AgV₂Sb₃ (space group P-4m2)
functional: PET-OMat-S (machine-learned potential)
remark: without LO-TO splitting
ω_max(Γ): 228 cm-1

Cd₂InGaO₅ (space group P6₃/mmc), -0.8% biaxial strain parallel to (10-10)
functional: PBE
unit-cell edge length c: 24.06 Å
density: 6.419 g cm⁻³
average nearest-neighbor distance: 2.097 Å
minimum first-shell distance around O: 1.949 Å
largest O–ligand distance in the first coordination shell: 2.278 Å
ε_zz (z normal to the (10-10) plane): 1.030 %

FeNi₂Pt (space group Pmmm)
functional: PET-OMat-S (machine-learned potential)
remark: without LO-TO splitting
ω_max(Γ): 244 cm-1

Hg₂AsCl (space group R3m)
functional: PBEsol
N(E) within ~0.2 eV of E_F: 0.166 states/eV per atom

rhombohedral perovskite BiAlO₃
functional: PBEsol
remark: doubtful
direction-averaged hole mass m_h (harmonic mean): 1.534 m0

TaNb3N4 (space group Pmm2)
functional: PBEsol
ΔE_f: -1.34 eV per atom

WMoS₃Se (space group Cm), +1.5% equibiaxial strain in (100), other strain components zero
functional: r²SCAN+D3(BJ)
calculated bandgap energy: 0.79 eV

ZnGeI₆, isolated sheet
functional: GLLB-SC
calculated lowest direct band-gap energy E_dir: 1.052 eV